Simulation summary

We ran r2SCAN meta-GGA on In2O7V2(111) surface [Fd-3m] and found that its specific surface energy is 0.80 J/m².
When BeIn2O4 [Pnma] is calculated with r2SCAN meta-GGA, the G-modulus is 82 GPa and the E is 213 GPa.
We ran HSE06 hybrid DFT on SnSi7 [Cmcm] and found that its calculated band-gap energy is 0.00 eV.
When AlCuLa2O6 [R-3] is calculated with r2SCAN meta-GGA, the largest site-resolved magnetic moment is 1.03 μB, the μ_0M_s is 0.00 T and the E(lowest non-FM order) − E(FM) is -18 meV per magnetic atom.
We ran r2SCAN meta-GGA on B6CrV2 [P6/mmm] (spin-unpolarized) and found that its calculated density is 5.29 g/cc, its cohesive energy Ec is 6.15 eV atom⁻¹ and its total DOS at the Fermi energy is 0.403 per eV per atom.
When K4Se6Zr3 [R-3m] (compare: mixture) is calculated with RPBE against the same mixture relaxed again, the RPBE reaction energy for formation from the competing phases is 144 meV atom⁻¹.
We ran r2SCAN meta-GGA on Bi7Cu8GeS16 [Pm] and found that its magnetization M is 0.00 μ_B/atom.
When B33 PtZr(010) surface is calculated with r2SCAN meta-GGA, the work function is 3.79 eV.
We ran r2SCAN meta-GGA on CsGa4PtSi2 [P4/mmm] and found that its calculated density is 6.00 g/cc, its energy relative to competing phases is 118 meV atom⁻¹, its cohesive energy Ec is 3.60 eV atom⁻¹ and its total DOS at the Fermi energy is 0.29 per eV per atom.
When In2Se3 [R3m] is calculated with r²SCAN+rVV10, the energy cost of exfoliation per unit area (ΔE_exf) is 20.3 meV/Å² and the non-dispersion part of the exfoliation energy is 6.6 meV/Å².
We ran r²SCAN+rVV10 on S4Ta3 [P-3m1] and found that its calculated density is 9.41 g/cc, its energy relative to competing phases is 63 meV atom⁻¹, its cohesive energy Ec is 6.46 eV atom⁻¹ and its total DOS at the Fermi energy is 0.26 per eV per atom.
When the (103) surface of Zr19Te20 [Pm] is calculated with r2SCAN meta-GGA, the specific surface energy is 1.02 J/m².
When interstitial H in K3GePo3 [C2/c] is calculated with the study of a defect (r²SCAN+rVV10, against HSE06's band edges), the formation energy of the defect with the Fermi level at mid-gap, under growth conditions that favour it is 1.48 eV and the defect formation energy of interstitial hydrogen in the +1 charge state for EF at the top of the valence band is 0.82 eV.
When Ge9N10 [P63/m] is calculated with r2SCAN meta-GGA, the G-modulus is 51 GPa and the E is 131 GPa.
We ran r2SCAN meta-GGA on LiNi2Pr2 [Immm] and found that its calculated density is 6.41 g/cc, its energy relative to competing phases is 57 meV atom⁻¹ and its total DOS at the Fermi energy is 0.72 per eV per atom.
When Bi15Pr32RuSb15Te [Pm-3m] is calculated with r²SCAN+rVV10, the calculated density is 7.48 g/cc, the energy relative to competing phases is 35 meV atom⁻¹ and the total DOS at the Fermi energy is 0.10 per eV per atom.